Task: estimate the DFT-LDA result for monoclinic Al3InN2AsP (Pm) (remark: doubtful: it includes the strain energy of another functional's geometry).
Answer: energy of mixing from InAl3N2P2 and InAl3N2As2 in the Pm structure 1.443 meV/atom